## tetragonal LaPb2Sn (space group P4/mmm)
WC results
remark: doubtful: it includes the strain energy of another functional's geometry
energy of mixing from LaPb3 and LaSn3 in the Pm-3m structure: 6.966 meV/atom